Q: What does r2SCAN+rVV10 give for bulk non-polar orthorhombic (Pbcn) ZrO2 (remark: not checked against measurements; the Pbcn crystal isn't quite a minimum)?
A: The volume per cation is 36.59 Å³ and the relative energy ΔE referenced to monoclinic P21/c bulk is 142.5 meV per cation.